TaB$_{2}$ in P6/mmm, vacancy-mediated Zr diffusion, on the Ta sublattice, in a pair with one Ta vacancy | DFT (r2SCAN) | Q$_{B}$(Zr, TS) from Bader charge analysis 1.53 e | magnetic moment of Zr at the transition state 0 μ_B | saddle-point relaxation volume 5.1 Å³ | d$_{min}$(Zr-B) at the TS 2.18 Å | d$_{min}$(Zr-Ta) at the TS 2.79 Å
AlSc in Pm$\bar{3}$m, vacancy-mediated Zr diffusion, on the Sc sublattice, in a pair with one Sc vacancy | DFT (r2SCAN) | Bader charge of Zr in the lowest-energy configuration 0.76 e | μ(Zr) in the lowest-energy state 0 μ_B | relaxation volume in the lowest-energy state -11.4 Å³ | d$_{min}$(Zr-Al) in the lowest-energy configuration 2.95 Å | d$_{min}$(Zr-Sc) in the lowest-energy configuration 3.31 Å
bare monoclinic ZrO2(-111), surface Zr atom (bonded to 5 O, and to O of the adsorbate; 1.0 Å below the adsorbate-free surface's top heavy atom) beside reacted tBuOH (split into C4H9O (on Zr) and H (on O)), coverage 0.75 per nm² | r2SCAN on r2SCAN+rVV10 geometries (remark: other products may be lower) | initial-state Bader charge of Zr (no core hole) 2.64 e | net Bader charge of the core-ionized zirconium atom, core-hole charge included 2.68 e